DFT results

a free-standing (112) film of 8 cation layers cut from tetragonal (P42/nmc) HfO2, indexed on a 3.6 × 3.6 × 5.2 Å cell, with 3 HF taken up on each face per 36 Å² cell
functional: r2SCAN+rVV10
remark: not checked against measurements; it may have no barrier to the lower form; only metastable
mean cation Bader charge in cation layer 1 (counted from the surface, mean of both faces): 2.72 e
mean cation Bader charge in cation layer 2 (counted from the surface, mean of both faces): 2.66 e
mean cation Bader charge in cation layer 3 (counted from the surface, mean of both faces): 2.67 e
mean cation Bader charge in cation layer 4 (counted from the surface, mean of both faces): 2.67 e

isolated slab with 5 metal-atom layers built from bulk P21/c ZrO2 in the (-111) orientation, each face losing 1 O per 44 Å² and gaining 2 F for every O lost
functional: r2SCAN+rVV10
remark: not checked against measurements
mean cation Bader charge in cation layer 1 (counted from the surface, mean of both faces): 2.68 e
mean cation Bader charge in cation layer 2 (counted from the surface, mean of both faces): 2.68 e
mean cation Bader charge in cation layer 3 (counted from the surface, mean of both faces): 2.67 e

free-standing (001) slab of antipolar orthorhombic (Pbca) Hf0.5Zr0.5O2 with 6 cation layers, indexed with a = 10.0 Å, b = 5.2 Å, c = 5.1 Å, alternating Hf/Zr planes, -1.5% in-plane biaxial strain, unpassivated
functional: r2SCAN+rVV10
remark: not checked against measurements
mean cation Bader charge in cation layer 1 (counted from the surface, mean of both faces): 2.59 e
mean cation Bader charge in cation layer 2 (counted from the surface, mean of both faces): 2.65 e
mean cation Bader charge in cation layer 3 (counted from the surface, mean of both faces): 2.66 e